Simulation summary

When In2AlSb3 (I-4m2) is calculated with r²SCAN+rVV10, the formation energy is -0.21 eV per atom.
We ran r²SCAN+rVV10 on Cd₁₄GeTe₁₆ (P4̄2m) and found that its formation energy is -0.46 eV per atom.